Ga-Zn-O in the amorphous phase (Ga:Zn at. ratio 5:1), Ga atom (bonded to 5 O at 1.90 to 1.95 Å), defect-free, melt-quenched sample 5
functional: LAK on r2SCAN geometries
remark: such values missed their lab check; a learned potential made the glass
⁷¹Ga NMR quadrupolar coupling parameter C_Q: 17.9 MHz

non-crystalline In–Ga–Zn oxide with [In]:[Ga]:[Zn] = 3:2:1, Ga atom (bonded to 6 O; 3.04 Å from the defect) at interstitial H (charge +1; as a hydroxyl; nearest metals In at 2.4 Å, In at 2.6 Å, Ga at 3.0 Å, In at 3.1 Å and In at 3.3 Å)
functional: LAK on r2SCAN geometries
remark: such values missed their lab check; a learned potential made the glass
⁷¹Ga NMR quadrupolar coupling parameter C_Q: -17.4 MHz

Ga-Zn-O in the amorphous phase (Ga:Zn at. ratio 1:1), Ga atom (bonded to 5 O at 1.85 to 2.05 Å), defect-free, melt-quenched sample 8
functional: LAK on r2SCAN geometries
remark: such values missed their lab check; a learned potential made the glass
⁷¹Ga NMR quadrupolar coupling parameter C_Q: 9.7 MHz

In-Ga-O in the amorphous phase (In:Ga at. ratio 2:1), Ga atom (bonded to 4 O at 1.82 to 1.92 Å), defect-free, melt-quenched sample 3
functional: r2SCAN with semicore states
remark: such values missed their lab check; a learned potential made the glass
⁷¹Ga NMR quadrupolar coupling parameter C_Q: 22.5 MHz

amorphous In-Ga oxide (In:Ga = 1:5), Ga atom (bonded to 4 O; 3.84 Å from the defect) at interstitial H (charge +1; as a hydroxyl; nearest metals Ga at 2.3 Å, Ga at 2.5 Å, Ga at 2.7 Å, In at 2.9 Å and In at 3.1 Å)
functional: HSE06 on r2SCAN geometries
remark: such values missed their lab check; a learned potential made the glass
⁷¹Ga NMR quadrupolar coupling parameter C_Q: 18.4 MHz

non-crystalline In–Ga–Zn oxide with [In]:[Ga]:[Zn] = 3:1:2, Ga atom (bonded to 4 O; 3.81 Å from the defect) at interstitial H (charge +1; as a hydroxyl; nearest metals Zn at 2.3 Å, Zn at 2.5 Å, Zn at 2.8 Å, Ga at 3.1 Å and Zn at 3.1 Å)
functional: LAK on r2SCAN geometries
remark: such values missed their lab check; a learned potential made the glass
⁷¹Ga NMR quadrupolar coupling parameter C_Q: 10.8 MHz

non-crystalline In–Ga–Zn oxide with [In]:[Ga]:[Zn] = 1:3:2, Ga atom (with a share of the trapped electrons; neighbours O at 1.88, 1.90 and 2.03 Å; nearest metal Zn at 2.47 Å; 1.57 Å from the defect) at an O vacancy with one H 3.9 Å away (charge -1; as H on metal; the missing O was bonded to 1 Ga and 3 Zn; the metals nearest to the vacant site are Ga at 1.6 Å, Zn at 1.6 Å, Ga at 2.0 Å, Ga at 3.2 Å and Ga at 3.3 Å)
functional: LAK on r2SCAN geometries
remark: such values missed their lab check; a learned potential made the glass; it may ionize in a larger cell; metals trap two of the electrons, and in HSE06 such forms are almost never as stable as charge +1; the sign means little, as η is near 1
⁷¹Ga NMR quadrupolar coupling parameter C_Q: -23.1 MHz
quadrupole asymmetry parameter η: 0.86

amorphous In-Ga-Zn oxide (In:Ga:Zn = 2:3:1), Ga atom (bonded to 4 O; 2.87 Å from the defect) at interstitial H (charge -1; as a hydroxyl; nearest metals Zn at 2.4 Å, Zn at 2.5 Å, In at 2.6 Å, Ga at 2.9 Å and Ga at 3.3 Å)
functional: LAK on r2SCAN geometries
remark: such values missed their lab check; a learned potential made the glass; metals trap two of the electrons, and in HSE06 such forms are almost never as stable as charge +1; includes a lasting rearrangement of the glass
⁷¹Ga NMR quadrupolar coupling parameter C_Q: 19.4 MHz